Calculated properties

[r²SCAN] Y4Pt9Al24 in P-1: mean Bader charge (Y) = 1.57 e, mean Bader charge (Pt) = -4.63 e, mean Bader charge (Al) = 1.50 e